DFT results

Crystal; Symmetry; Functional; Optical absorption edge at 1 μm⁻¹ (direct transitions only) [eV]; Calculated absorption onset relative to the band gap [eV]; Optical absorption edge at 10 μm⁻¹ (direct transitions only) [eV]; Direct contribution to the absorption coefficient at 589 nm [per μm]; Photovoltaic efficiency limit of a 0.5 μm film from direct optical transitions [%]
Sr5SnSe6; C2/m; r²SCAN+rVV10 shifted to the HSE06 gap; 3.20; 0.51; 3.58; 0.00; 2.6
Cs2Mn3S4; C222; r²SCAN+rVV10 shifted to the HSE06 gap; 3.40; 0.23; 3.73; 0.00; 1.6